Simulation summary

crystal & space group & case & theory & remark & result & lab value \\
\hline
Ca₅SrTe₆ & C2/m, no. 12 & - & r²SCAN & - & reciprocal of the direction-averaged inverse hole effective mass 0.356 m_0 & - \\
B8 beryllium sulphide & - & - & r2SCAN+D3(BJ) & - & mass density 2.808 g cm⁻³; average nearest-neighbor distance 2.299 angstrom; a-axis length 3.279 angstrom; c lattice constant 5.219 angstrom; shortest interatomic distance involving Be 2.299 angstrom & BeS (cubic, F-43m): density 2.36 g/cm³ (298 K) \\
TaZrZn & Cmme, no. 67 & cell parameters taken from MgZrTa & TM & - & density of states within about 0.2 eV of the Fermi energy 1.086 states/eV per atom & - \\
niobium metal & Fddd, no. 70 & under an applied pressure of 9 GPa & HSE06 & - & lowest zone-center optical phonon frequency (negative if imaginary) 16.74 1/cm & - \\
Hf₃CN₂ & P-62m, no. 189 & - & r²SCAN & - & density of states within about 0.2 eV of the Fermi energy 0.638 states/eV per atom; orientationally averaged unscreened plasma frequency 4.605 eV; intraband plasma frequency ωp (E ∥ ab) 4.025 eV; intraband plasma energy for polarisation parallel to the c axis 5.586 eV; (ρλ)_avg over directions 9.912 10⁻¹⁶ Ω m²; bulk resistivity × MFP, basal plane 13.54 10⁻¹⁶ Ω m² & - \\
GaAu₂CdBa & I-4m2, no. 119 & - & LDA & - & volume 23.1 Å3/atom & - \\
AlZnMgEu & F-43m, no. 216 & under an applied pressure of 1.5 GPa & mBEEF & - & density of states within about 0.2 eV of the Fermi energy 0.518 states/eV per atom; average Fermi velocity 5.126 10⁵ m/s; degree of spin polarisation around EF 42.66 %; largest local spin magnetic moment μ_spin 6.668 μB & - \\
Bi₂Ca₂SrBaO & I4mm, no. 107 & - & r²SCAN & - & formation energy -1.78 eV per atom & - \\
barium tungsten oxide & I4₁/amd, no. 141 & - & RS-DDH & - & calculated direct band gap 7.664 eV & - \\
CdSr₂I₆ & P-31m, no. 162 & under an applied pressure of 3 GPa & MACE-MPA-0+D3(BJ) (machine-learned potential) & - & volume 36.5 Å3/atom & - \\
Co₅Nb & Cmmm, no. 65 & - & r²SCAN & - & density of states within about 0.2 eV of the Fermi energy 0.654 states/eV per atom; degree of spin polarisation around EF -59.81 %; largest local spin magnetic moment μ_spin 1.762 μB & - \\
Al₃Ga₂P₃N₂ & R3m, no. 160 & - & SevenNet-l3i5 (machine-learned potential) & without LO-TO splitting & ω_max(Γ) 628 1/cm & - \\
thortveitite-type scandium pyrosilicate & - & (001) plane strained biaxially by -1.2% & MS1 & - & strain-induced change in total energy 2.864 meV atom⁻¹; ⟨σ∥⟩ (tension positive) -2.908 GPa & - \\
Zn₂Cd₃S₄Se & R3m, no. 160 & - & PBEsol & without LO-TO splitting & ω_max(Γ) 330 1/cm & - \\
Pt₄Fe & I4/m, no. 87 & - & PBEsol & - & lowest zone-center optical phonon frequency (negative if imaginary) 101.4 1/cm & - \\
beta-AlPt & - & - & r²SCAN & - & density of states within about 0.2 eV of the Fermi energy 0.308 states/eV per atom; average Fermi velocity 10.86 10⁵ m/s & - \\